CdPb$_3$O$_4$, two-dimensional crystal by HSE06@PBE (remark: doubtful) -> electron affinity (EA) 2.14 eV
MgZr2O5 (Cmcm), +0.75% biaxial strain in the (001) plane by rigid-ion Morse (force field) -> strain energy 1.914 meV/atom, average in-plane stress (σ$_{xx}$ + σ$_{yy}$)/2 (tensile > 0) 2.916 GPa
Si$_4$CSn$_3$ (No. 6), +2.4% strain applied along the [100] axis by DFT-LDA -> average DOS within approximately ±0.2 eV of the Fermi level 0.233 states/eV per atom
RuCo3Si8 (R-3m), +2.4% biaxial strain in the (0001) plane by revTPSS -> calculated bandgap 0.00 eV
Fe$_2$PtCo (No. 47) by EAM (force field) -> lowest zone-center optical phonon frequency (negative if imaginary) 86.85 1/cm
GeSn5N8 (Pm), +3% shear strain between [001] and [010] by GGA-PBE -> average nearest-neighbor distance 1.996 Å, minimum distance from Ge to its nearest neighbors 1.861 Å, longest center-to-vertex distance in the Ge coordination polyhedron 1.973 Å
CsLiAu2Cl6 (I-4m2) by r²SCAN (remark: doubtful) -> calculated bandgap 0.54 eV
layered lithium cobalt dioxide (No. 166), uniaxial strain ∥ [0001]: +4.5%, transverse dimensions constant by GGA-PBEsol -> strain energy 9.839 meV/atom, tension-positive uniaxial stress 9.258 GPa